DFT results

At the r²SCAN+rVV10 level, one Ti atom on free-standing pristine monolayer WSe₂ in the 1H phase, under 4% biaxial tension (in its adsorbed configuration) (remark: the spin state depends on the k-mesh) shows a Hirshfeld moment on Ti of 2.15 Bohr magnetons and a spin moment of the whole cell (N↑ − N↓) of 2 Bohr magnetons.